Simulation summary

## κ-Mo4Zr9S
r2SCAN meta-GGA results
interband ε2 at 3 eV: 18
interband ε2 at 5 eV: 10

## PtLaSi (space group No. 187)
r2SCAN meta-GGA results
interband ε2 at 3 eV: 6.9
interband ε2 at 5 eV: 8.2

## HgYbF4 (space group No. 123)
r2SCAN meta-GGA results
interband ε2 at 0.5 eV: 0.14
interband ε2 at 0.75 eV: 0.01
interband ε2 at 1 eV: 0.43
interband ε2 at 1.25 eV: 0.42
interband ε2 at 1.5 eV: 0.25
interband ε2 at 2 eV: 0.59

## Ni2La2GeP (space group No. 187)
r2SCAN meta-GGA results
interband ε2 at 3 eV: 8.8
interband ε2 at 5 eV: 7.5

## Ga2NiTi3C (space group No. 227)
r2SCAN meta-GGA results
interband ε2 at 0.5 eV: 62
interband ε2 at 0.75 eV: 43
interband ε2 at 1 eV: 34
interband ε2 at 1.25 eV: 29
interband ε2 at 1.5 eV: 26
interband ε2 at 2 eV: 19

## Ga6IrRuBa2 (space group No. 225)
r2SCAN meta-GGA results
interband ε2 at 0.5 eV: 14
interband ε2 at 0.75 eV: 16
interband ε2 at 1 eV: 14
interband ε2 at 1.25 eV: 14
interband ε2 at 1.5 eV: 10
interband ε2 at 2 eV: 15

## ZnPt2Ti2 (space group No. 127)
r2SCAN meta-GGA results
interband ε2 at 3 eV: 12
interband ε2 at 5 eV: 14

## Al12Pd6Sr (space group No. 166)
r2SCAN meta-GGA results
interband ε2 at 0.5 eV: 56
interband ε2 at 0.75 eV: 50
interband ε2 at 1 eV: 42
interband ε2 at 1.25 eV: 32
interband ε2 at 1.5 eV: 32
interband ε2 at 2 eV: 29